Computed values

O6Pb2TaZr in No. 225 / MACE-MPA-0 (machine-learned potential) / formation energy per atom -2.40 eV/atom
PbSe2Zn in No. 166 / PET-MAD-S 1.6 (machine-learned potential) / formation energy per atom -0.58 eV/atom
hexagonal zinc selenide / TPSS / formation energy per atom -0.68 eV/atom; vs measured: ZnSe (F-43m): formation enthalpy -38 kcal/mol (298 K)
NbMoSSe3 in P3m1 / GGA-PBEsol (remark: doubtful: it includes the strain energy of another functional's geometry) / formation energy per atom -0.86 eV/atom